* first intermediate in HF-induced In–As bond rupture in water for an In(OH)₂(H₂O)–AsH₂ cluster representing InAs, 2 further explicit waters, etchant at 1 mol/L, a path on which the metal first binds the new group; at this point: with the bond whole and a new group other than water on the metal: B3LYP-D4/C-PCM indium–arsenic separation along the bond to the leaving group 2.583 Å, In–F bond distance (new bond) 2.094 Å, angle subtended at the central atom by the added group and the leaving group 116 deg